{"formula": "SrCaMg4BiSb3", "sg": "P2_1/m", "xc": "Meep, on r²SCAN with the gap of HSE06", "wire-grid PER at 365 nm [dB]": 50.8, "transmittance of the wire-grid polariser at a wavelength of 365 nm [%]": 60}
{"formula": "NiTaVO6", "sg": "C2/m", "case": "(10-1) surface plane", "xc": "r2SCAN meta-GGA", "surface energy [J/m^2]": 0.92}
{"formula": "Cs2NaAs3O9", "sg": "R3", "xc": "r2SCAN meta-GGA", "heat of formation [eV per atom]": -1.63}
{"formula": "VO2F", "sg": "Cc", "xc": "r2SCAN meta-GGA", "high-frequency relative permittivity": 4.79, "lowest optical phonon frequency ω_opt(Γ) [cm-1]": 72, "maximum zone-center phonon frequency with LO-TO splitting [cm-1]": 1054, "mean infrared-active phonon frequency [cm-1]": 161}
{"formula": "Co2Ni13", "sg": "P-1", "case": "(112) surface plane", "xc": "r2SCAN meta-GGA", "vacuum work function [eV]": 4.92}
{"formula": "BeW6O12", "sg": "R3", "xc": "r2SCAN meta-GGA", "magnetization M [μB/atom]": 0.00}
{"formula": "SrThV2O8", "sg": "Pc", "xc": "r2SCAN meta-GGA", "volume per atom [Å³ per atom]": 13.9}
{"formula": "Cu4Pb3Ge", "sg": "I4/mmm", "xc": "r2SCAN meta-GGA", "heat of formation [eV per atom]": 0.07}
{"formula": "BeCdSi2P4", "sg": "I-4", "xc": "r2SCAN meta-GGA", "bulk modulus K [GPa]": 90}
{"formula": "HfTiTe", "sg": "P4/nmm", "xc": "r²SCAN+D4", "volume per atom [Å³ per atom]": 23.4}
{"formula": "LiBa2Sr2CeCd4As7", "sg": "R3m", "xc": "r2SCAN meta-GGA", "volume per atom [Å³ per atom]": 27.2}
{"formula": "NaAgGaAlO4", "sg": "P2_1", "xc": "r²SCAN+rVV10", "bulk modulus K [GPa]": 101}
{"formula": "Ga4SbAs3", "sg": "P-43m", "xc": "HSE06 hybrid DFT", "calculated minimum vertical gap between the valence and conduction bands [eV]": 0.83, "experiment": "GaAs0.75Sb0.25 (alloy, F-43m): band gap = 1.08 eV (film, 300 K, photoemission)"}
{"formula": "TiNbTe3", "sg": "Cm", "case": "no spin", "xc": "r²SCAN+D4", "D_calc [g cm⁻³]": 6.80, "DOS(EF) [per eV per atom]": 0.674}
{"formula": "SrZnOS", "sg": "R3m", "xc": "rev-vdW-DF2", "heat of formation [eV per atom]": -1.90}
{"formula": "HfNb2Sn", "sg": "P42/mmc", "case": "(112) surface", "xc": "DFT (PBEsol)", "vacuum work function [eV]": 3.93}
{"formula": "Ta8WRe3Au12", "sg": "P4mm", "xc": "r2SCAN meta-GGA", "volume per atom [Å³ per atom]": 17.2}
{"formula": "NiGeS", "sg": "Pmn2_1", "xc": "r²SCAN+rVV10", "magnetization M [μB/atom]": 0.00}
{"formula": "HgZnGeS4", "sg": "I-4", "xc": "r2SCAN meta-GGA", "magnetization M [μB/atom]": 0.00}
{"formula": "CsZnAuTe2", "sg": "Cmme", "xc": "HSE06 hybrid DFT", "calculated minimum vertical gap between the valence and conduction bands [eV]": 2.73, "calculated SOC-corrected band gap [eV]": 1.99, "D_calc [g cm⁻³]": 6.01, "energy relative to competing phases [meV/atom]": 15}
{"formula": "CaAg2Sc2V2SiO12", "sg": "I4_1/acd", "xc": "r2SCAN meta-GGA", "magnetization M [μB/atom]": 0.00}
{"formula": "Rb2CdGeTe4", "sg": "I-42m", "xc": "HSE06 hybrid DFT", "calculated band gap [eV]": 1.51}
{"formula": "WSeS", "sg": "P-6m2", "case": "carriers: holes", "xc": "PBEsol, with HSE06's band energies", "μh (best axis, full matrix elements) [cm² V⁻¹ s⁻¹]": 980, "basal-plane hole mobility [cm² V⁻¹ s⁻¹]": 980, "μp ∥ c (uniaxial crystal) [cm² V⁻¹ s⁻¹]": 430, "μ(m*_DOS/m0)^(3/2) for holes [cm² V⁻¹ s⁻¹]": 380, "τm (holes) [fs]": 270, "absolute value of the Seebeck coefficient S at p = 10¹⁸ cm⁻³ (p-type, same model) [μV K⁻¹]": 380}
{"formula": "Li13Cr3Mn2Si10HF10", "sg": "P4mm", "case": "(112) surface plane, non-spin-polarized", "xc": "r2SCAN meta-GGA", "remark": "may be polar", "surface energy [J/m^2]": 1.03}
{"formula": "M'-YTaO4", "sg": "P2/c", "xc": "r²SCANh", "static relative permittivity": 15.4}
{"formula": "trigonal YOF", "xc": "r2SCAN meta-GGA", "modulus of rigidity [GPa]": 70, "Young's modulus E [GPa]": 180}
{"formula": "Bi2SeS2", "sg": "R3m", "xc": "r2SCAN meta-GGA", "D_calc [g cm⁻³]": 6.60, "energy relative to competing phases [meV/atom]": 14, "cohesive energy (E_coh) [eV per atom]": 3.02}
{"formula": "Cu2Nb4O11", "sg": "P2_1", "xc": "HSE06, on the structure from r²SCAN+U, of the electrons alone, at long wavelengths", "HSE06 refractive index": 2.384, "birefringence Δn calculated with HSE06": 0.121}
{"formula": "MgZn2O3", "sg": "Immm", "xc": "r2SCAN meta-GGA", "heat of formation [eV per atom]": -2.01}
{"formula": "Li3Mg3Pd3Si2P", "sg": "Imm2", "xc": "r2SCAN meta-GGA", "D_calc [g cm⁻³]": 4.86, "energy relative to competing phases [meV/atom]": 144, "cohesive energy (E_coh) [eV per atom]": 3.45, "DOS(EF) [per eV per atom]": 0.22}
{"formula": "KMn2FeO6", "sg": "Cmcm", "case": "temperature: 300", "xc": "Boltzmann equation in r²SCAN+U", "remark": "without scattering by spins", "orientation-averaged phonon thermal conductivity at T = 300 K from r²SCAN+U Boltzmann transport calculations [W/mK]": 9.84, "smallest eigenvalue of the κ_lat tensor (r2SCAN+U, T = 300 K) [W/mK]": 1.76, "lattice thermal conductivity anisotropy κ_max/κ_min at 300 K (r2SCAN+U)": 8.1}
{"formula": "cubic NiAs2", "xc": "r2SCAN meta-GGA", "magnetization M [μB/atom]": 0.00}